Computed values

Co2Mn [Fd-3m] was studied in DFT-r2SCAN, where its magnetisation equals 2.35 T and its spin polarisation at Fermi level equals -67 %. Within DFT-r2SCAN, CuRuGd [Imma] is found to have a magnetisation of 1.62 T and a spin polarisation at Fermi level of -4 %. Within r²SCAN+U, VFeMgO4 [P41] is found to have a magnetisation of 0.47 T. Within DFT-r2SCAN, TiVMn [Imma] is found to have a magnetisation of 0.072 T and a spin polarisation at Fermi level of 46 %. Within r²SCAN+rVV10, BiSnLa4N [Cmcm] is found to have a magnetisation of 0.073 T and a spin polarisation at Fermi level of 30 %. Within r²SCAN+U, Mn3PaO8 [C2/m] is found to have a magnetisation of 0.82 T and a spin polarisation at Fermi level of 100 %. Within DFT-r2SCAN, CoMnTi4 [P4/mmm] is found to have a magnetisation of 0.49 T and a spin polarisation at Fermi level of -15 %. Within DFT-r2SCAN, Ti4AuZn3 [Pmma] is found to have a magnetisation of 0.39 T and a spin polarisation at Fermi level of 6 %.